With PET-OMAD-S+D3(BJ) (machine-learned potential), we obtain for a sheet of AuGaTe2 (Ibam) (1 layer) an energy of formation of 0.17 eV/atom. Calculations on PtNi4 (I4/m) with EAM (force field) yield a volume of 11.3 Å³/atom. With DFT (PBEsol), we obtain for TlNaO2 (No. 141) a computed band gap of 0.72 eV. With rVV10, we obtain for As4SO3 (No. 1) a mean distance from O to its 2 nearest neighbours of 1.896 Å. Calculations on TiZr2S4Se2 (No. 8) with PET-OMat-S+D3(BJ) (machine-learned potential) yield an energy of formation of -1.47 eV/atom. With HSE06 hybrid DFT, we obtain for a (110)-oriented surface of AgCa5 (No. 123) (8.0 Å film) (remark: doubtful: it includes the strain energy of another functional's geometry) a surface energy of 0.49 J/m2. With r2SCAN meta-GGA, we obtain for O-site As (site 1 of 4) in ordered Cd0.25Zn0.75O (No. 4) (1 in 16) a substitution energy of 5.20 eV. Calculations on ordered Hf2CSi0.5Ge0.5 (No. 187) with HLE17 yield a density of states within about 0.4 eV of the Fermi level of 0.384 states/eV per atom. With DFT (PBEsol), we obtain for neutral B in an interstitial position in Ta2Sr3O7 (No. 139) (24-atom cell, from the pure elements) a defect formation energy of 1.34 eV. Calculations on a (010)-oriented surface of RuMo2V3 (No. 65) (12.8 Å film) with DFT (PBEsol) yield a density of states within about 0.2 eV of the Fermi level of 0.779 states/eV per atom. With DFT (PBEsol), we obtain for the (101) surface of Zn2GeTe4 (I-42m) (16.0 Å film) an ionization energy of 5.14 eV. Calculations on Ca2ZnCdAsP (Pm) with PBEsol+D3 (remark: doubtful: it includes the strain energy of another functional's geometry) yield an energy of mixing from Ca2ZnCdP2 and Ca2ZnCdAs2 in the P2/m structure of 3.582 meV/atom. Calculations on Ge substituting for Ga (12-fold site) in SrCoGa5 (P4/mmm) (1 in 20) with DFT (PBEsol) yield a substitution energy of -0.11 eV. With DFT (PBEsol), we obtain for Ti-site Nb in half-Heusler PtTiGe (1 in 8) a substitution energy of 1.61 eV. Calculations on MnFe2PtNi2 (P4mm) with PET-OMat-S (machine-learned potential) (remark: not the ground state) yield an energy of formation of -0.09 eV/atom. Calculations on the (100) surface of Sr2SnSb2 (P4/mbm) (4.1 Å film) with r2SCAN meta-GGA yield a mean distance to the nearest neighbour of 3.190 Å, a distance between the film's outermost nuclei of 2.354 Å and a shortest distance between two atoms of 2.829 Å. With optB86b-vdW, we obtain for PtAl2In2Ga (P-4m2) a density of states within about 0.4 eV of the Fermi level of 0.309 states/eV per atom. With HSE06 hybrid DFT, we obtain for a (010)-oriented surface of Pt5Rh6Ta (No. 65) (5.8 Å film) a density of states within about 0.2 eV of the Fermi level of 0.792 states/eV per atom. Calculations on ZrVMoGe2 (Pmc21) with r2SCAN meta-GGA yield a density of states within about 0.4 eV of the Fermi level of 0.685 states/eV per atom, a shear modulus (Hill average) of 91.30 GPa, a Young's modulus (Hill average) of 232.4 GPa, an energy of mixing from V2MoGe2 and Zr2MoGe2 in the P4/mbm structure of 67.90 meV/atom, a Poisson's ratio (Hill average) of 0.273 and a longitudinal speed of sound in a polycrystal of 6.100 km/s. Calculations on a neutral vacancy on the Mo sublattice (site 1 of 2) in Mo2NbHfN4 (No. 156) (32-atom cell) with r2SCAN meta-GGA yield a mean outward shift of the defect site's first shell of neighbours of 0.098 Å and a largest shift of a host atom of 0.114 Å. Calculations on CuO (No. 131) with N12 yield a density of states within about 0.4 eV of the Fermi level of 0.580 states/eV per atom. With DFT (PBEsol), we obtain for Ag-site Pb in Cr2Ag2O7 (No. 12) (1 in 6) a net spin moment of the cell of 1 μB and a largest spin moment on one atom of 0.183 μB. Calculations on a (10-10)-oriented surface of AgAu3Pd3 (No. 176) (12.9 Å film) with r²SCAN+SOC yield a density of states within about 0.2 eV of the Fermi level of 0.537 states/eV per atom. Calculations on NbZr5BC4 (No. 12) with HSE06 hybrid DFT yield a density of states within about 0.4 eV of the Fermi level of 0.251 states/eV per atom and an energy of mixing from Zr5NbC5 and Zr5NbB5 in the C2/m structure of -27.46 meV/atom.